[r2SCAN+rVV10] As6BaSr8 (No. 148): m*_DOS (electrons) = 0.85 m₀, N_C (300 K) = 2e+19 per cm³, energy difference between the first and second conduction bands = 0.18 eV, effective hole mass = 0.50 m₀, density-of-states mass m_d* for holes = 0.81 m₀, effective DOS N_v (T = 300 K) = 1.8e+19 per cm³
[DFT-r2SCAN] PdPt12Sn3 (No. 123): interband contribution to ε_2 at 0.5 eV = 75, interband contribution to ε_2 at 0.75 eV = 43, interband contribution to ε_2 at 1 eV = 40, interband contribution to ε_2 at 1.25 eV = 45, interband contribution to ε_2 at 1.5 eV = 44, interband contribution to ε_2 at 2 eV = 27